Within Boltzmann transport at a constant relaxation time (r2SCAN's bands fitted to HSE06's, with spin-orbit coupling), Zn2Ni3O8 (#12) is found to have a conductivity mass with 10²¹ holes per cm³ at 600 K of 4.64 mₑ, a Seebeck coefficient with 10²¹ holes per cm³ at 600 K from the bands alone of 217 μV/K, a ratio of the best axis's peak power factor with electrons at 600 K to the worst axis's at that doping of 2.3, a ratio of the best axis's peak power factor with holes at 600 K to the worst axis's at that doping of 3.0, a complexity factor with 10²¹ electrons per cm³ at 600 K of 2.8 and a complexity factor with 10²¹ holes per cm³ at 600 K of 1.3. Within Boltzmann transport at a constant relaxation time (r2SCAN's bands fitted to HSE06's, with spin-orbit coupling), Li3Ti3Ta2Co5Ge5 (#5) is found to have a conductivity mass with 10²¹ holes per cm³ at 600 K of 2.92 mₑ, a Seebeck coefficient with 10²¹ holes per cm³ at 600 K from the bands alone of 209 μV/K, a ratio of the best axis's peak power factor with electrons at 600 K to the worst axis's at that doping of 4.1, a ratio of the best axis's peak power factor with holes at 600 K to the worst axis's at that doping of 2.1, a complexity factor with 10²¹ electrons per cm³ at 600 K of 1.0 and a complexity factor with 10²¹ holes per cm³ at 600 K of 2.4. Within Boltzmann transport at a constant relaxation time (r2SCAN's bands fitted to HSE06's, with spin-orbit coupling), loellingite iron diarsenide is found to have a conductivity mass with 10²¹ holes per cm³ at 600 K of 0.77 mₑ, a Seebeck coefficient with 10²¹ holes per cm³ at 600 K from the bands alone of 121 μV/K, a ratio of the best axis's peak power factor with electrons at 600 K to the worst axis's at that doping of 5.6, a ratio of the best axis's peak power factor with holes at 600 K to the worst axis's at that doping of 1.7, a complexity factor with 10²¹ electrons per cm³ at 600 K of 2.8 and a complexity factor with 10²¹ holes per cm³ at 600 K of 5.1. Ca2AgTaO6 (P21/m) was studied in Boltzmann transport at a constant relaxation time (r2SCAN's bands fitted to HSE06's, with spin-orbit coupling), where its conductivity mass with 10²¹ holes per cm³ at 600 K equals 2.60 mₑ, its Seebeck coefficient with 10²¹ holes per cm³ at 600 K from the bands alone equals 193 μV/K, its ratio of the best axis's peak power factor with electrons at 600 K to the worst axis's at that doping equals 384.4, its ratio of the best axis's peak power factor with holes at 600 K to the worst axis's at that doping equals 13.3, its complexity factor with 10²¹ electrons per cm³ at 600 K equals 1.3 and its complexity factor with 10²¹ holes per cm³ at 600 K equals 2.3.